compound  symmetry  system  functional  result
Ba2Au3ZnBi4  P-4m2, tetragonal  -  r²SCAN+rVV10  volume-specific absorption cross-section σ_abs/V of a small sphere in H₂O (400–700 nm) 16 μm²/μm³; volume-specific absorption cross-section σ_abs/V of a small sphere in H₂O (700–1350 nm) 5.9 μm²/μm³
RhPt2Au  R-3m  -  DFT (r2SCAN)  unscreened plasma frequency 6.61 eV; rms Fermi velocity ⟨v_F²⟩^(1/2) 5.16 ×10⁵ m/s; bulk resistivity × electron mean free path 7.12 ×10⁻¹⁶ Ω m²; ħω_p,min 5.64 eV; largest principal plasma frequency 7.05 eV; figure of merit ρλ along the optimal transport axis 6.10 ×10⁻¹⁶ Ω m²
K2GeSi3O9  P63/m, hexagonal  -  DFT (r2SCAN)  in-plane electron effective mass m*_ab 0.50 mₑ; electron mass parallel to the c-axis 0.43 mₑ
LaZrCu  Cmcm, orthorhombic  -  DFT (r2SCAN)  average partial charge on lanthanum by Bader partitioning 1.06 e; average partial charge on zirconium by Bader partitioning 0.38 e; average partial charge on copper by Bader partitioning -1.44 e
Rb2POF5  I4mm, tetragonal  -  r²SCAN shifted to the HSE06 gap  refractive index in the long-wavelength limit 1.43; optical permittivity ε_opt 2.04; optical constant n at 589 nm 1.43; long-wavelength birefringence 0.005; birefringence Δn at 589 nm 0.005; Abbe number V_d 110
Cd3F4  Cmmm  -  DFT (r2SCAN)  first-neighbor distance r(Cd–F) 2.32 Å
Sc6As5Te  C2/m, monoclinic  -  DFT (r2SCAN)  unscreened free-carrier plasma energy ħω_p 3.20 eV; energy of the lowest plasmon mode 0.76 eV; energy width of the transparent range above the plasmon 0.00 eV; solar absorptivity of the opaque material 61 %; daylight transmission at 10 nm thickness 33 %; hyperbolic bandwidth 0.00 eV
MgZr4C2Bi  P-6m2  -  DFT (r2SCAN)  first-neighbor distance r(Zr–C) 2.31 Å; first-neighbor distance r(Zr–Bi) 3.15 Å; first-neighbor distance r(Mg–Zr) 3.34 Å
CsPt2B2  C2/m, monoclinic  -  DFT (r2SCAN)  PDOS(E_F) of platinum 5d orbitals per eV per atom of Pt 0.18; PDOS(E_F) of boron 2p orbitals per eV per atom of B 0.21
Ca3Pt9GeB2  P-3m1, trigonal  -  DFT (r2SCAN)  average partial charge on calcium by Bader partitioning 1.44 e; average partial charge on platinum by Bader partitioning -0.60 e; average partial charge on germanium by Bader partitioning 0.48 e; average partial charge on boron by Bader partitioning 0.28 e
elpasolite Rb2NaErF6  -  -  DFT (r2SCAN)  Pugh's ratio B/G 1.76; longitudinal sound velocity 3.99 km/s; transverse wave speed c_T 2.27 km/s; v_m 2.52 km/s; Debye temperature T_D 292 K; κ_min 0.72 W/m·K
CaCu2Si8O20  P-421c  -  DFT (r2SCAN)  in-plane electron effective mass m*_ab 26 mₑ
Ca4Sb2O  P21/m, monoclinic  121Sb Mössbauer resonance  r²SCAN+rVV10  average Mössbauer isomer shift (IS) referenced to InSb 1.41 mm/s
Ba2MgPt3Sn4  P-4m2, tetragonal  -  DFT (r2SCAN)  abs(C_Q) for Mg 2.62 MHz; highest nuclear quadrupole resonance frequency of magnesium 0.785 MHz
Sr2As2S5  Pca21, orthorhombic  -  r²SCAN shifted to the HSE06 gap  refractive index in the long-wavelength limit 2.58; optical permittivity ε_opt 6.65; optical constant n at 589 nm 3.00; long-wavelength birefringence 0.072; birefringence Δn at 589 nm 0.320; direct-transition absorption onset at α = 1 × 10⁴ cm⁻¹ 2.05 eV
Y2CoIrGa4  Amm2  -  DFT (r2SCAN)  ρλ along the worst axis 26.5 ×10⁻¹⁶ Ω m²
CsLiAg2Cl4  I-42m  -  r²SCAN+rVV10 shifted to the HSE06 gap  direct-transition absorption onset at α = 1 × 10⁴ cm⁻¹ 4.10 eV; theoretical optical absorption onset relative to E_g 0.90 eV; direct-transition absorption onset at α = 10 × 10⁴ cm⁻¹ 4.99 eV; α_direct at λ = 589 nm 0.00 per μm; limiting efficiency of a 0.5-micrometre-thick solar cell based on the direct absorption spectrum 0.0 %
BaAg2In  P63/mmc, hexagonal  -  DFT (r2SCAN)  first-neighbor distance r(Ag–In) 2.84 Å; first-neighbor distance r(Ba–Ag) 3.35 Å
V2MoPt8  C2/m, monoclinic  -  DFT (r2SCAN)  avg. Bader vol. (V) 9.2 Å3; avg. Bader vol. (Mo) 12.1 Å3; avg. Bader vol. (Pt) 16.7 Å3
La2Rh4AlSi3  P-4m2  -  DFT (r2SCAN)  La 5d orbital occupancy per atom 2.1; E_F-referenced center of mass of the occupied La 5d partial DOS -2.80 eV; La 4f orbital occupancy per atom 0.2; E_F-referenced center of mass of the occupied La 4f partial DOS -2.08 eV; Rh 4d orbital occupancy per atom 8.4; E_F-referenced center of mass of the occupied Rh 4d partial DOS -3.03 eV
Sr4Bi2Sb  I-42d  -  r²SCAN+rVV10  average partial charge on strontium by Bader partitioning 1.36 e; average partial charge on bismuth by Bader partitioning -1.77 e; average partial charge on antimony by Bader partitioning -1.90 e
CaPd4P2  Cmmm  -  DFT (r2SCAN)  nearest-neighbour spacing d(P–P) 2.20 Å; first-neighbor distance r(Pd–P) 2.37 Å; first-neighbor distance r(Ca–Pd) 3.04 Å
Ni2RhTe6  P-31m, trigonal  -  r²SCAN+rVV10  electronic density of states at the Fermi level N(E_F) 0.40 per eV per atom
Sb2O2(SO4)  P21212  -  r²SCAN+rVV10  principal EFG component V_zz at the Sb site -45.8 ×10²¹ V/m²; (V_xx − V_yy)/V_zz at the Sb site 0.76; abs(C_Q) for Sb 601 MHz; highest nuclear quadrupole resonance frequency of antimony 166 MHz; principal EFG component V_zz at the S site -1.22 ×10²¹ V/m²; (V_xx − V_yy)/V_zz at the S site 0.72
CaMg5Cl12  C2/m, monoclinic  -  r²SCAN+rVV10  m*_e (∥ layers) 0.37 mₑ; electron DOS mass m_de 0.40 mₑ; CB effective density of states at room temperature 6.4e+18 cm⁻³; E_CB2 − E_CB1 0.66 eV; m_h 1.6 mₑ; m_h* (∥ layers) 4.9 mₑ
Ta2NbSe4S2  P3m1, trigonal  -  hybrid DFT (HSE06)  max abs(m) in Nb atomic spheres 0.52 μ_B; max abs(m) in Ta atomic spheres 0.46 μ_B
Ag4Au4Sb  I4/mmm, tetragonal  -  DFT (r2SCAN)  theoretical E_g 0.00 eV
Ni(BF4)F  C2/c, monoclinic  -  r²SCAN+U  stiffness coefficient c44 12.7 GPa; stiffness coefficient c55 48.6 GPa; stiffness coefficient c66 15.6 GPa; stiffness coefficient c15 24.2 GPa; stiffness coefficient c25 -6.7 GPa; stiffness coefficient c35 -16.2 GPa
LaYAsS  R3m, rhombohedral  -  r²SCAN+rVV10  principal EFG component V_zz at the La site -0.27 ×10²¹ V/m²; (V_xx − V_yy)/V_zz at the La site 0.00; abs(C_Q) for La 1.35 MHz; highest nuclear quadrupole resonance frequency of lanthanum 0.289 MHz; principal EFG component V_zz at the Y site 0.74 ×10²¹ V/m²; (V_xx − V_yy)/V_zz at the Y site 0.00
Cs2MoBrCl5  I4mm, tetragonal  -  hybrid DFT (HSE06)  theoretical min. direct gap 1.49 eV
TlHgAuS2  P2/c, monoclinic  -  r²SCAN+rVV10  E(VB) − E(VB−1) 0.49 eV
MgAgZn  Imma, orthorhombic  -  DFT (r2SCAN)  Ag 4d orbital occupancy per atom 9.9; E_F-referenced center of mass of the occupied Ag 4d partial DOS -5.38 eV; Zn 3d orbital occupancy per atom 10; E_F-referenced center of mass of the occupied Zn 3d partial DOS -7.63 eV